[DFT (PBEsol)] ZrNi4Zn (F-43m, #216), Sc-for-Zr substitution, substituted fraction x = 1/4: average DOS within approximately ±0.4 eV of the Fermi level = 0.674 states/eV per atom
[DFT (PBE)] SbVC2 (R3m, #160), neutral C vacancy (4-fold site), 28-site supercell: average outward displacement of the defect's nearest neighbors = -0.352 Å, greatest distance moved by any host atom = 0.605 Å
[HSE06@PBE] W2SSe3 (C2/m, #12): theoretical smallest direct gap = 1.799 eV
[DFT (PBEsol)] HfZrGe2O8 (I-4, #82) (remark: doubtful): hole effective mass (harmonic mean over directions) = 1.374 mₑ
[DFT (PBE)] orthorhombic MgGeN2 (Pna21), (010) surface, 16.6 Å film: E_vac − E_VBM = 5.48 eV
[DFT (PBE)] fluorite-type lutetium dihydride, (110) slab, 3.5-Å-thick slab: surface energy = 1.15 J/m2
[BKS (force field)] α-quartz silicon dioxide, (10-10) slab, 11.4-Å-thick slab (remark: doubtful: the cell's symmetry or starting geometry may have kept it from a lower structure): surface energy = 3.18 J/m2; vs observed: surface energy 1.03 J/m² (quartz, single crystal, (10-10) face, fracture surface energy, may include dissipation, double cantilever beam cleavage)
[PBE+D3(BJ)] CdHgBe2S4 (P3m1, #156), (11-20) slab, 9.3-Å-thick slab (remark: doubtful: it includes the strain energy of another functional's geometry): surface energy = 0.22 J/m2
[DFT (PBE)] MoRu3 (P63/mmc, #194), (0001) slab, 8.6-Å-thick slab: theoretical band gap Eg = 0.00 eV
[r2SCAN meta-GGA] Ga5AlN3P3 (P3m1, #156): a = 3.504 Å, c = 17.34 Å
[TPSS] GeSi3C3Sn (P3m1, #156), Ga-for-Ge substitution, substituted fraction x = 1/4 (remark: doubtful: it includes the strain energy of another functional's geometry): substitution energy E_sub = -0.34 eV
[DFT (PBEsol)] Cd5HgS3Te3 (P3m1, #156), Sb-for-Te substitution (site 2 of 3), substituted fraction x = 1/9 (remark: doubtful: the moment doesn't fit the electron count, so bands are partly filled on this k-mesh): net spin magnetisation per cell = 0.739 μB, highest spin moment of any atom = 0.107 μB